With r²SCAN (Freysoldt), we obtain for threefold oxygen vacancy next to the dopant in Sr-doped HfO2 at Δμ(O) = −4 eV a depth of the first electron of 1.34 eV, an optical depth of the first electron of 2.29 eV and a binding energy of 1.87 eV. Calculations on threefold vacancy beside Nb and La in ZrO2 at Δμ(O) = −1 eV with HSE yield a depth of the first electron of 2.11 eV, a relaxation energy of the first electron of 1.02 eV, a correlation energy U of 0.472 eV and a binding energy of 1.01 eV.